Simulation summary

crystal & system & method & remark & Arrhenius E$_{a}$ for molecular desorption at 250 °C [eV] & decadic logarithm of the molecular desorption rate constant in s⁻¹ at 150 °C & decadic logarithm of the molecular desorption rate constant in s⁻¹ at 250 °C & decadic logarithm of the molecular desorption rate constant in s⁻¹ at 350 °C & decadic logarithm of the molecular desorption rate constant in s⁻¹ at 450 °C \\
\hline
Si(100)-(2×1):NH$_{2}$,H (one pair per dimer, NH$_{2}$ confined to one side of the dimer row) & aniline adsorbed, 1.18 nm² cell & transition-state theory on ωB97M-V//r²SCAN+rVV10 & not checked against measurements & 0.57 & 10.0 & 11.4 & 12.2 & 12.8 \\